An O atom (neighbours Ga at 1.89 Å (which has 4 O), Ga at 1.91 Å (4 O), Zn at 1.95 Å (4 O); 2.12 Å from the defect) at an O vacancy (charge +2; the missing O was bonded to 2 In and 1 Ga; nearest metals Ga at 2.0 Å, In at 2.4 Å, Zn at 2.8 Å, Ga at 2.8 Å and In at 2.8 Å) in low-density amorphous InGaZnO4 (4.75 g/cm³) (broadening width 1 eV, energies corrected to reproduce the experimental peak in ZnO) was studied in r2SCAN with half a core hole (remark: not checked against measurements; a learned potential made the glass; includes a lasting rearrangement of the glass), where its peak absorption cross section at the oxygen K edge (1st peak out of 3) equals 1.16 Mb, its σ_abs at O K-edge peak 2 of 3 equals 1.14 Mb and its peak absorption cross section σ_peak at the oxygen K edge (3rd peak out of 3) equals 0.60 Mb.